DFT results

* H at an O vacancy near the interface of SiO2 with Si-strained Si0.5Ge0.5(001), 0.3 Å from interface 1 on the Si0.5Ge0.5 side: HISS (remark: one site in one model; the same calculation in HSE06 missed its lab check) ε(+1/0) − E_VBM, Si0.5Ge0.5 0.42 eV, ε(0/-1) − E_VBM, Si0.5Ge0.5 0.76 eV